At the r2SCAN+D3(BJ)-ATM level, TlInSe2O6F2 (space group Pm) (remark: doubtful: the cell and its end members may not have kept one structure) shows an InSeO3F–TlSeO3F mixing energy (P21/m endmembers as reference) of 7.050 meV atom⁻¹.